Calculated properties

r²SCAN+U predicts that Ni4B2S6O25 (No. 147) has a G-modulus of 49.5 GPa, a Young modulus of 120 GPa, a lateral contraction ratio ν of 0.21, a density of 3.45 g/cm3, a hydrostatic bulk modulus of 68.4 GPa and an A^U of 0.16.
r²SCAN predicts that NiRuIrPt (No. 99) has a G-modulus of 160 GPa, a Young modulus of 405 GPa, a lateral contraction ratio ν of 0.26, a density of 16.9 g/cm3, a hydrostatic bulk modulus of 284 GPa and an A^U of 0.24.